formula  case  theory  remark  initial-state O 1s core-level binding energy shift relative to the O average in the defect-free film [eV]  O 1s binding energy shift without final-state effects, relative to the same atom in the absence of the defect [eV]
underdense amorphous InGaZnO$_4$ of density 5.24 g/cm³  O atom (bonded to 1 In, 2 Ga and 1 Zn; 3.37 Å from the defect) at an O vacancy holding one H (charge +1; as H on metal; the missing O was bonded to 2 In and 2 Zn; nearest metals Zn at 1.7 Å, In at 2.3 Å, Zn at 2.4 Å, In at 2.8 Å and Zn at 4.3 Å)  r²SCAN  not checked against measurements; a learned potential made the glass; includes a lasting rearrangement of the glass; without the cell's charged background, about 0.2 eV higher per unit of positive charge; with the core hole its sign may differ  0.08  0.11